DFT results

* MgV3O4 [C2/m], element: V: PBEsol+U+V mean Hubbard parameter U from linear-response calculations 5.90 eV, mean extended Hubbard parameter V for metal–ligand pairs (linear response) 0.72 eV, fraction of d character at the top of the valence band in PBEsol+U+V 76 %
* BaTcO3 [Pm-3m, no. 221], element: Tc: PBEsol+U+V mean Hubbard parameter U from linear-response calculations 4.91 eV, mean extended Hubbard parameter V for metal–ligand pairs (linear response) 1.37 eV, fraction of d character at the top of the valence band in PBEsol+U+V 32 %
* Al3CrO6 [R3, no. 146], element: Cr: PBEsol+U+V mean Hubbard parameter U from linear-response calculations 6.33 eV, mean extended Hubbard parameter V for metal–ligand pairs (linear response) 0.93 eV, fraction of d character at the top of the valence band in PBEsol+U+V 10 %
* MnFe2TcO6 [Pc, no. 7], element: Tc: PBEsol+U+V mean Hubbard parameter U from linear-response calculations 4.85 eV, mean extended Hubbard parameter V for metal–ligand pairs (linear response) 1.15 eV, fraction of d character at the top of the valence band in PBEsol+U+V 32 %
* VCl2·2H2O [P2_1, no. 4], element: V: PBEsol+U+V mean Hubbard parameter U from linear-response calculations 5.53 eV, mean extended Hubbard parameter V for metal–ligand pairs (linear response) 0.36 eV, fraction of d character at the top of the valence band in PBEsol+U+V 63 %
* NaFeO2 [P41212], element: Fe: PBEsol+U+V mean Hubbard parameter U from linear-response calculations 6.20 eV, mean extended Hubbard parameter V for metal–ligand pairs (linear response) 1.47 eV, fraction of d character at the top of the valence band in PBEsol+U+V 13 %
* RbCrF3 [P3_121, no. 152], element: Cr: PBEsol+U+V mean Hubbard parameter U from linear-response calculations 6.81 eV, mean extended Hubbard parameter V for metal–ligand pairs (linear response) 1.39 eV, fraction of d character at the top of the valence band in PBEsol+U+V 65 %
* NiScF6 [R-3, no. 148], element: Ni: PBEsol+U+V mean Hubbard parameter U from linear-response calculations 6.74 eV, mean extended Hubbard parameter V for metal–ligand pairs (linear response) 1.16 eV, fraction of d character at the top of the valence band in PBEsol+U+V 5 %
* CaMnSi2O6 [C2, no. 5], element: Mn: PBEsol+U+V mean Hubbard parameter U from linear-response calculations 6.35 eV, mean extended Hubbard parameter V for metal–ligand pairs (linear response) 0.91 eV, fraction of d character at the top of the valence band in PBEsol+U+V 27 %
* O3-type KCrO2, element: Cr: PBEsol+U+V mean Hubbard parameter U from linear-response calculations 6.38 eV, mean extended Hubbard parameter V for metal–ligand pairs (linear response) 0.99 eV, fraction of d character at the top of the valence band in PBEsol+U+V 18 %
* tetragonal CsAuCl3 perovskite, element: Au: PBEsol+U+V mean Hubbard parameter U from linear-response calculations 6.44 eV, mean extended Hubbard parameter V for metal–ligand pairs (linear response) 0.06 eV, fraction of d character at the top of the valence band in PBEsol+U+V 41 %
* CrMoO4 [I4_1md, no. 109], element: Cr: PBEsol+U+V mean Hubbard parameter U from linear-response calculations 7.00 eV, mean extended Hubbard parameter V for metal–ligand pairs (linear response) 1.35 eV, fraction of d character at the top of the valence band in PBEsol+U+V 48 %